Simulation summary

Cd11InHg4Zn8S24 in P3m1
functional: HSE
calculated max. energy gap near EF: 1.310 eV
calculated energy separation between the highest filled and lowest empty states: 0.000 eV

MnSe4TiV in P1
functional: r2SCAN+rVV10
largest on-site spin moment: 4.387 Bohr magnetons

Mg2O8SrV2 in R3m
functional: r²SCAN
remark: doubtful: the cell and its end members may not have kept one structure
ΔE_mix vs. R-3m Sr3V2O8 and R-3m Mg3V2O8: 135 meV/atom

D022 NbAl3 in I4/mmm, Cd substituting for Nb, 6.25% Cd
functional: r²SCAN
DOS within ~0.4 eV of EF: 0.195 states/eV per atom

LaRhNiAl2 in Cmme
functional: r²SCAN
DOS within ~0.4 eV of EF: 0.600 states/eV per atom

As4S3SiY8 in R-3m, Sb_As center (site 1 of 2), 1-in-8 replacement
functional: HSE
DOS within ~0.4 eV of EF: 0.202 states/eV per atom

Sc6AlGaO2 in Fmmm
functional: SevenNet-l3i5 (machine-learned potential)
cell volume per atom: 17.2 Å3/atom

PdRh7 in Fm-3m
functional: MS-B86bl
DOS within ~0.4 eV of EF: 1.459 states/eV per atom

Mo3Ta4 in R-3m, Hf_Ta center (site 1 of 2), 1-in-16 replacement
functional: r²SCAN
DOS within ~0.4 eV of EF: 0.800 states/eV per atom

CuKS in P63/mmc, V_K^{0} center, 24-atom host supercell
functional: RS-DDH
remark: doubtful: the moment doesn't fit the electron count, so bands are partly filled on this k-mesh
calculated max. energy gap near EF: 1.396 eV
calculated energy separation between the highest filled and lowest empty states: 0.000 eV
net magnetic moment of the simulation cell (spin only): 0.500 Bohr magnetons
largest on-site spin moment: 0.033 Bohr magnetons

Al8Rh2Ti in Immm, V_Al^{0} center (next to 7 Al, 3 Rh and 1 Ti), 33-atom simulation cell, with respect to the elemental phases
functional: r²SCAN
E_form: 2.26 eV

AlGa3InN5 in Imm2
functional: DFT-LDA
calculated max. energy gap near EF: 1.324 eV
calculated energy separation between the highest filled and lowest empty states: 1.324 eV